1. amorphous Ga-Zn oxide (Ga:Zn = 1:1), O atom (bonded to 1 Ga and 2 Zn; 2.86 Å from the defect) at an O vacancy holding one H (charge +1; as H on metal; the missing O was bonded to 2 Ga and 1 Zn; nearest metals Ga at 1.8 Å, Zn at 2.1 Å, Ga at 2.8 Å, Zn at 2.9 Å and Ga at 3.2 Å): LAK on r2SCAN geometries (remark: such values missed their lab check; a learned potential made the glass) quadrupole coupling C_Q of ¹⁷O 4.30 MHz
2. amorphous In-Zn oxide (In:Zn = 1:2), O atom (bonded to 2 In and 2 Zn; 2.65 Å from the defect) at an O vacancy with two H 4.3 Å away (charge 0; as two H on metals; the missing O was bonded to 4 In; the metals nearest to the vacant site are In at 2.2 Å, In at 2.7 Å, In at 2.7 Å, In at 2.9 Å and Zn at 3.0 Å): DFT (r2SCAN) (remark: such values missed their lab check; a learned potential made the glass; includes a lasting rearrangement of the glass) quadrupole coupling C_Q of ¹⁷O 2.73 MHz, field-gradient asymmetry η 0.65
3. the gas-phase ligand exchange MoF5 + Al(N(CH3)2)3 → Mo(N(CH3)2)F4 + Al(N(CH3)2)2F: PW6B95-D3(BJ)//ωB97X-D3(BJ) (remark: not checked against measurements) reaction enthalpy at 298 K -159.8 kJ/mol
4. conversion of surface-bound HCOOH to surface-bound COOH and one H adatom on Ir(211) with acac preadsorbed at an areal density of 1.6 nm⁻², 1.82 nm² cell, acac: acetylacetonate: optB88-vdW//rev-vdW-DF2 (remark: the same calculation in rev-vdW-DF2 missed its lab check on clean surfaces' barriers; the layer has a lower arrangement that the search missed; counts from the reactant's rearranged layer; the top may be too high, as its layer is in a higher form than the reactant's; the search may have missed a lower arrangement of the layer; the clean surface's cell may differ in width; the clean surface's value is doubtful) energy of the transition state less that on the clean surface, both relative to the gas 0.25 eV
5. the aqueous cleavage of the Si-O bond of Si(OH)F2-OSiH3 (a cluster model of SiO2) by H3PO4, 6 further explicit waters, etchant at 1 mol/L, associative path: ωB97M-V/C-PCM//B3LYP-D4 (remark: this method missed its lab check) Gibbs energy of the reactant complex relative to the separated reactants (25 °C) 25.2 kJ/mol, Gibbs energy of the first transition state relative to the separated reactants (Si-O forms, 25 °C) 39.4 kJ/mol, Gibbs energy of the first intermediate relative to the separated reactants (adduct, 25 °C) 37.0 kJ/mol, Gibbs energy of the second intermediate relative to the separated reactants (adduct, 25 °C) 71.6 kJ/mol, Gibbs energy of the product complex relative to the separated reactants (25 °C) 51.2 kJ/mol
6. amorphous In-Zn oxide (In:Zn = 2:1), In atom (bonded to 5 O at 2.04 to 2.32 Å), defect-free, quenched sample 7: HSE06 on r2SCAN geometries (remark: such values missed their lab check, which had only other elements; a learned potential made the glass) quadrupole coupling C_Q of ¹¹⁵In 281 MHz
7. Mg-Mo co-doped wurtzite GaN with 12.5% Mg and 4.17% Mo on the cation sites, unstressed, one Ga40Mg6Mo2N48 SQS, uniform polarity inversion across the flat-layer hexagonal state: DFT-PBEsol (remark: not checked against measurements) switching barrier 312.6 meV per formula unit, energy of the reversed state relative to the start, with the dopants left in place 5.9 meV per formula unit, spontaneous polarization (half the charge switched along c) 129.6 μC/cm²
8. uncoated beta-Mo2N(001), ordered monolayer of the carboxylic acid C19H38O2 (R-COOH → RCOO* + ½ H2, R = octadecyl), 3.69 × 10¹⁴ molecules/cm², 2 per cell: rev-vdW-DF2 (remark: this kind of calculation missed its lab check; r2SCAN+rVV10's magnetism here may be an artefact; such changes were mostly too negative) change in work function on coating -0.91 eV